DFT-LDA gives double-layer GaSe with no interlayer rotation at the halfway point of the slip between AbbA BccB and AbbA CaaC stacking orders (out-of-plane pressure of 2 GPa, stacking labeled bottom to top, anions in uppercase) (remark: not checked against measurements) an energy (enthalpy) relative to AbbA BccB stacking of 33.87 meV per unit cell and a vertical separation between the closest atomic planes of neighboring layers of 2.950 Å. optB86b-vdW predicts that a parallel GaS bilayer in AbbA AbbA stacking (out-of-plane pressure of 2 GPa, stacking labeled bottom to top, anions in uppercase) (remark: not checked against measurements) has an energy (enthalpy) relative to AbbA BccB stacking of 147.49 meV per unit cell and a vertical separation between the closest atomic planes of neighboring layers of 3.440 Å.